Simulation summary

Within DFT (PBEsol), Cd2Ho (space group No. 191) is found to have a volume per atom of 23.6 Å3/atom.
Within r2SCAN+rVV10, AlCoRhRu (space group No. 156) is found to have a net magnetization of 0.71 Bohr magnetons per atom.
A thin (110)-oriented layer of Cu4NiPd (~9 Å thick, outermost Cu replaced by Ag) was studied in hybrid DFT (HSE06) (remark: doubtful), where its density of states N(E) averaged over approximately E_F ± 0.2 eV equals 0.280 states/eV per atom.
Within DFT (PBEsol), MgPb3S2SeTe (space group No. 107) is found to have a calculated energy band gap of 0.41 eV.
Within DFT (PBEsol), AuKSSe (space group No. 87) is found to have a formation energy of -0.58 eV/atom.
the (010) GeRhTa surface (space group No. 62) (film 3.8 angstroms in thickness) was studied in PET-MAD-S 1.6 (machine-learned potential), where its surface energy per unit area equals 2.12 J m⁻².
Within DFT (r2SCAN), a neutral Al vacancy in NaAlSe2 (space group C2/m) (32-atom cell) is found to have a total magnetization of the cell of 1 Bohr magnetons and a maximum spin magnetic moment on a single atom of 0.192 Bohr magnetons.
the (11-20) AgBaGaMg surface (space group No. 160) (film 4.7 angstroms in thickness) was studied in DFT (r2SCAN) (remark: doubtful: it includes the strain energy of another functional's geometry), where its surface energy per unit area equals 0.66 J m⁻².
the (100) CdNa2S4Sn surface (space group No. 82) (film 12.9 angstroms in thickness) was studied in sX-LDA, where its electron affinity (EA) equals 4.12 eV.
Within hybrid DFT (HSE06), S-site Cl in Cu2S2Se2SiZn (space group No. 5) (Cl doping level: 25%) is found to have a calculated largest energy gap near the Fermi level of 0.934 eV, a calculated E_LUMO − E_HOMO of 0.934 eV, a total magnetization of the cell of 1 Bohr magnetons and a maximum spin magnetic moment on a single atom of 0.260 Bohr magnetons.
Within DFT (r2SCAN), Y-site Sc (next to 1 Sn, 6 Y and 7 Zn) in SnY6Zn5 (space group No. 71) (Sc doping level: 16.7%) is found to have a density of states N(E) averaged over approximately E_F ± 0.4 eV of 0.645 states/eV per atom.
Within MS-B86bl, V2Pd3 (space group Cmcm) is found to have a density of states N(E) averaged over approximately E_F ± 0.2 eV of 1.254 states/eV per atom.
Within HSE06+D3(BJ), Mo3NbS4Se4 (space group No. 8) is found to have a density of states N(E) averaged over approximately E_F ± 0.4 eV of 0.211 states/eV per atom.
Within r2SCAN+D3(BJ), Si-site Al in O5SiV2 (space group No. 141) (1/4 substitution) is found to have a total magnetization of the cell of 15 Bohr magnetons and a maximum spin magnetic moment on a single atom of 1.578 Bohr magnetons.
Within DFT (LDA), the (100) Au3Mn surface (space group No. 139) (film 4.0 angstroms in thickness) is found to have a density of states N(E) averaged over approximately E_F ± 0.2 eV of 0.459 states/eV per atom, a spin polarisation of the electronic states near the Fermi level of -30.06 % and a maximum spin magnetic moment on a single atom of 4.269 Bohr magnetons.
A neutral In vacancy (site 1 of 2) in CaIn6Ga (space group P4/mmm) (32-atom cell, from the pure elements) was studied in SG4 (remark: doubtful: it includes the strain energy of another functional's geometry), where its ΔE_f equals 0.99 eV.
C-site Ge (site 4 of 4) in C4NbTa7 (space group No. 156) (1/16 substitution) was studied in DFT (r2SCAN), where its a-axis length equals 3.134 Å, its c-axis length equals 19.91 Å, its mean distance between the dopant and its 6 nearest neighbours equals 2.379 Å and its ΔV_atom/V_atom equals 1.977 %.
Hf2In4Zr (space group No. 127) was studied in PET-MAD-S 1.6 (machine-learned potential), where its bulk modulus K equals 83 GPa.
SrCdAsI (space group R-3m) was studied in HSE06+D3, where its a-axis length equals 4.516 Å, its c-axis length equals 44.43 Å, its ρ_calc equals 5.103 g/cc, its nearest-neighbor distance averaged over all atoms equals 2.980 Å and its average layer-to-layer distance equals 14.81 Å.
the (110) AgPdSc2 surface (space group No. 225) (film 7.0 angstroms in thickness) was studied in vdW-DF3-opt2 (remark: doubtful: it includes the strain energy of another functional's geometry), where its surface energy per unit area equals 1.34 J m⁻².
Within DFT (r2SCAN), a (100) film of Ir8Rh (about 8 Å thick ({110} on the underlying cubic axes)) is found to have an electron work function of 4.91 eV.
Co8Cu4NiPd2Pt (space group No. 139) was studied in v2-sregTM, where its density of states N(E) averaged over approximately E_F ± 0.4 eV equals 0.938 states/eV per atom, its spin polarisation of the electronic states near the Fermi level equals -66.98 % and its maximum spin magnetic moment on a single atom equals 1.875 Bohr magnetons.
ThSe2Cl2 (space group C2/m) was studied in HSE06+D3(BJ), where its calculated energy band gap equals 1.94 eV.
Within hybrid DFT (HSE06), the (110) HfNbSnTi surface (space group No. 99) (film 4.9 angstroms in thickness) is found to have a density of states N(E) averaged over approximately E_F ± 0.2 eV of 0.616 states/eV per atom.
O-site N (6-fold site) in BaNi2O7Sn2 (space group No. 139) (1/14 substitution) was studied in hybrid DFT (HSE06) (remark: not the ground state), where its calculated largest energy gap near the Fermi level equals 1.565 eV, its calculated E_LUMO − E_HOMO equals 0.000 eV, its total magnetization of the cell equals 7 Bohr magnetons and its maximum spin magnetic moment on a single atom equals 1.706 Bohr magnetons.
CsRb2K2LiBi2 (space group R-3m) was studied in DFT (r2SCAN) (remark: doubtful), where its hole effective mass m_h* harmonically averaged over directions equals 0.972 m0.
Within AM05, Re substituting for Sn in L12 Ni3Sn (space group Pm-3m) (1 in 8) is found to have a density of states N(E) averaged over approximately E_F ± 0.4 eV of 0.681 states/eV per atom.
Within HSE06+D3(BJ), a 2D form of Se3Sn2 (space group No. 164) (1-layer slab) (remark: doubtful: the k-mesh, or the interpolation on it, may be too coarse) is found to have a density of states N(E) averaged over approximately E_F ± 0.2 eV of 0.252 states/eV per atom.
Within BEEF-vdW, Al3GaNi4Y8 (space group No. 139) (remark: doubtful: it includes the strain energy of another functional's geometry) is found to have a ΔH_mix relative to Y2NiGa (P4/mmm) and Y2NiAl (P4/mmm) of 1.643 meV/atom.
Within r2SCAN+rVV10, Y-site Mo in O6ScY3 (space group No. 148) (1/12 substitution) is found to have a calculated E_LUMO − E_HOMO of 2.250 eV.
Within SCAN, Ti-site Fe in PtS4Ti (space group No. 164) (1/4 substitution) (remark: doubtful: it includes the strain energy of another functional's geometry) is found to have a substitution energy E_sub of 4.28 eV.
Within DFT (PBEsol), MnAu6Ag2 (space group C2/m) (remark: without LO-TO splitting) is found to have a highest-frequency Γ mode without LO–TO splitting of 167 cm⁻¹.